| Compound | Space group | System | Method | Result |
|---|---|---|---|---|
| monoclinic MgPt2Si2(010) surface | C2/m, No. 12 | 10.3-Å-thick slab | PBEsol | density of electronic states g(E) within roughly 0.2 eV on either side of the Fermi level 0.375 states/eV per atom |
| orthorhombic ordered Sc0.4In0.2Al0.4N | Imm2, No. 44 | neutral In_Al defect (site 1 of 2), 50-atom supercell | DD-r²SCANH+SOC | calculated maximum gap around the Fermi energy 2.876 eV; calculated E_LUMO − E_HOMO 2.876 eV |
| monoclinic AgGaSe2O8 | C2/m, No. 12 | S_Se defect, 1/8 substitution | r2SCAN | calculated maximum gap around the Fermi energy 1.944 eV; calculated E_LUMO − E_HOMO 1.944 eV |
| Hf4ZrSe8Te2 | Cm | - | r²SCAN+D3(BJ) | average spacing between adjacent layers 6.362 Å |